Calculated properties

CaHfAg$_{2}$Sn$_{4}$ intermetallic (space group P4/mmm), neutral calcium-on-tin antisite defect (Ca$_{\mathrm{Sn}}$), relative to the pure elements, supercell of 32 atoms
functional: LDA
remark: doubtful: it includes the strain energy of another functional's geometry
E$_{form}$: -0.58 eV

Si$_{2}$N$_{2}$O (disilicon dinitride oxide) (space group Cmc2$_{1}$), neutral nitrogen vacancy (V$_{\mathrm{N}}$), relative to the pure elements, supercell of 30 atoms
functional: r2SCAN
remark: doubtful
E$_{form}$: 6.04 eV

MgSnP$_{2}$ (magnesium tin phosphide) (space group I-42d), neutral magnesium-on-tin antisite defect (Mg$_{\mathrm{Sn}}$), relative to the pure elements, supercell of 32 atoms
functional: r2SCAN
remark: doubtful: it includes the strain energy of another functional's geometry
E$_{form}$: 1.36 eV

GeSi$_{3}$ (space group Amm2), neutral native germanium interstitial (Ge$_{\mathrm{i}}$), +0.75% biaxial (11-20) strain, 32-atom supercell, Ge-rich conditions
functional: PBE
remark: doubtful: it includes the strain energy of another functional's geometry
E$_{form}$: 3.25 eV

Sc$_{2}$GaAlO$_{6}$ (scandium gallium aluminum oxide) (space group R3), neutral scandium-on-gallium antisite defect (Sc$_{\mathrm{Ga}}$), relative to the pure elements, supercell of 40 atoms
functional: PET-OMat-S (machine-learned potential)
E$_{form}$: -4.15 eV

GeSi$_{2}$N$_{4}$ (space group Cc), neutral silicon vacancy (V$_{\mathrm{Si}}$) (site 1 of 2), relative to the pure elements, supercell of 28 atoms
functional: PBEsol
E$_{form}$: 10.45 eV

GeSi$_{3}$O$_{8}$ (space group Cmmm), neutral silicon vacancy (V$_{\mathrm{Si}}$) (site 1 of 2), relative to the pure elements, supercell of 24 atoms
functional: PBE
E$_{form}$: 13.44 eV

Ga$_{3}$PAsSb (space group P3m1), neutral antimony-on-arsenic antisite defect (Sb$_{\mathrm{As}}$), relative to the pure elements, supercell of 24 atoms
functional: PET-OMAD-S (machine-learned potential)
E$_{form}$: 0.52 eV

MgZnO$_{2}$ (magnesium zinc oxide) (space group Cm), neutral magnesium vacancy (V$_{\mathrm{Mg}}$), -2% biaxial (10-10) strain, 32-atom supercell, elemental reference states
functional: SevenNet-0 (machine-learned potential)
E$_{form}$: 7.82 eV

Ga$_{3}$AlN$_{4}$ (gallium aluminum nitride) (space group P3m1), neutral nitrogen vacancy (V$_{\mathrm{N}}$) (site 2 of 4), +3% biaxial (0001) strain, 32-atom supercell, elemental reference states
functional: r2SCAN
remark: doubtful: it includes the strain energy of another functional's geometry
E$_{form}$: 3.99 eV

Mg4HfZrO8 (space group C2/m), neutral Hf-on-Mg antisite (6-fold site), 28-atom cell, from the pure elements
functional: r2SCAN
remark: doubtful
E$_{form}$: 1.73 eV

Hf$_{2}$TiC$_{2}$N (space group I4mm), neutral nitrogen vacancy (V$_{\mathrm{N}}$), relative to the pure elements, supercell of 30 atoms
functional: MACE-MPA-0 (machine-learned potential)
E$_{form}$: 3.64 eV

AuSn2 (space group Fm-3m), neutral Au vacancy, 24-atom cell, Sn-rich
functional: r2SCAN+rVV10
remark: doubtful: it includes the strain energy of another functional's geometry
E$_{form}$: 0.41 eV

LaAuGe (lanthanum gold germanide) (space group P6$_{3}$mc), neutral interstitial nitrogen (N$_{\mathrm{i}}$), relative to the pure elements, supercell of 24 atoms
functional: SevenNet-0 (machine-learned potential)
E$_{form}$: -0.53 eV

TiHf$_{2}$CN$_{2}$ (space group P-3m1), neutral titanium vacancy (V$_{\mathrm{Ti}}$), relative to the pure elements, supercell of 24 atoms
functional: PET-OMat-S (machine-learned potential)
E$_{form}$: 3.34 eV

SnSi3C4 (space group P3m1), neutral Sn-on-Si antisite (site 1 of 3), 32-atom cell, from the pure elements
functional: PBE+D3(BJ)
remark: doubtful: it includes the strain energy of another functional's geometry
E$_{form}$: 2.75 eV

NaGaSe2 (space group I4/mcm), neutral Na-on-Ga antisite, 32-atom cell, from the pure elements
functional: PET-OMat-S (machine-learned potential)
E$_{form}$: 1.62 eV

WRe2 (space group P-3m1), neutral H interstitial, 24-atom cell, W-rich
functional: r2SCAN
remark: doubtful: it includes the strain energy of another functional's geometry
E$_{form}$: 0.26 eV

In2Ga2AlAs5 (space group Cm), neutral In-on-As antisite (site 2 of 5), 30-atom cell, from the pure elements
functional: PBEsol
remark: doubtful
E$_{form}$: 2.14 eV

ScInN2 (space group R-3m), neutral Li interstitial, under +1.6% of biaxial strain in the (0001) plane ({111} on the underlying cubic axes), 28-atom cell, from the pure elements
functional: r2SCAN
remark: doubtful: it includes the strain energy of another functional's geometry
E$_{form}$: 3.37 eV

In$_{2}$Mg$_{3}$SiO$_{8}$ (space group P1), neutral indium vacancy (V$_{\mathrm{In}}$) (site 1 of 2), relative to the pure elements, supercell of 28 atoms
functional: PBEsol
remark: doubtful: it relaxed to a cell whose proportions differ from the given one's by over 8%
E$_{form}$: 9.01 eV

NaOH (space group Pbcm), neutral H interstitial, 24-atom cell, from the pure elements
functional: r2SCAN
remark: doubtful: it includes the strain energy of another functional's geometry
E$_{form}$: 3.18 eV

WGe2 (space group I4/mmm), neutral W vacancy, 27-atom cell, W-rich
functional: LDA
remark: doubtful: it includes the strain energy of another functional's geometry
E$_{form}$: 1.50 eV

Ba$_{3}$HfNb$_{2}$O$_{9}$ (barium hafnium niobium oxide) (space group P4/mmm), neutral barium vacancy (V$_{\mathrm{Ba}}$) (site 2 of 2), relative to the pure elements, supercell of 30 atoms
functional: SCAN
remark: doubtful: it includes the strain energy of another functional's geometry
E$_{form}$: 3.48 eV